Simulation summary

Compound  Symmetry  Case  Theory  Remark  Result
Cd3F2Br4  I4/mmm  (1 0 0) face, 16.2 Å slab  DFT-PBE  -  mean distance to the nearest neighbour 2.459 Å; distance between the film's outermost nuclei 16.39 Å; shortest distance between two atoms 2.107 Å
chalcopyrite MgSiN2  I-42d  Al substituting for Si, 12.5% Al  DFT-r2SCAN  doubtful  net spin moment of the cell 1 μB
TiCoSi  P31m  -  DFT-PBE  -  density of states within about 0.4 eV of the Fermi level 0.743 states/eV per atom
Ga3AsP2O12  C2  -  SevenNet-0+D3(BJ) (machine-learned potential)  -  bulk modulus 38 GPa
2H-WTe2  -  ultrathin sheet, 1 ML  PBE+rVV10L  -  electron affinity 3.63 eV
ZrSn2Se6  C2/m  sheet, 1 layer  r2SCAN+rVV10  -  calculated band gap 0.55 eV
HSnPO3  Cc  ultrathin sheet, 2-layer  HSE06@PBE  -  electron affinity 2.01 eV
Hg6Se5Te  P3m1  neutral Hg vacancy defect (Vac_Hg) (site 3 of 6), 36 atoms/cell  DFT-r2SCAN  doubtful  net spin moment of the cell 0.219 μB; largest spin moment on one atom 0.023 μB
Ga3AsN2  Cmc21  neutral Ga vacancy defect (Vac_Ga) (3-fold site), 36 atoms/cell  r2SCAN+D3(BJ)  -  net spin moment of the cell 1 μB; largest spin moment on one atom 0.348 μB
GaScAl2O6  R3  -  MACE-MPA-0 (machine-learned potential)  -  volume 9.8 Å³ per atom
CdSiAs2  -  (11-20) film, about 8 Å thick (on the ordered crystal's own axes), with P for the outermost As  DFT-PBE  -  calculated band gap 0.40 eV
CdGeAs2  Aem2  substitutional Sb impurity at the Ge site (Sb_Ge) (site 2 of 2), dopant: Sb, 12.5%  DFT-r2SCAN  -  lattice constant a 8.429 Å; lattice constant b 8.578 Å; lattice constant c 11.49 Å; mean distance from the doped site to its 4 nearest neighbours 2.668 Å; change in volume per atom 1.750 %
MgGeN2  R3m  (11-20) face, 9.6 Å slab  DFT-r2SCAN  -  ionization potential 5.04 eV
NiW  -  (110) slab, ca. 9 Å thick, outermost tungsten exchanged for platinum  DFT-PBEsol  -  work function 5.07 eV
Y3Sc4N7  R3m  substitutional Al impurity at the Y site (Al_Y) (site 3 of 3), 1-in-9 replacement  DFT-r2SCAN  -  lattice constant a 3.283 Å; lattice constant c 56.27 Å; mean distance from the doped site to its 6 nearest neighbours 2.249 Å; change in volume per atom -2.072 %
ordered In0.5Al0.5N  P3m1  -  DFT-PBEsol  -  volume 12.9 Å³ per atom